When MgNbAu₂ (P4/mmm) is calculated with r²SCAN, the L* value is 79, the CIE a* is 2, the CIE b* is 5 and the C*ab is 6. When Pd₈Ga₂Sb (C2/m) is calculated with r²SCAN, the L* value is 79, the CIE a* is 0.00, the CIE b* is 6 and the C*ab is 6.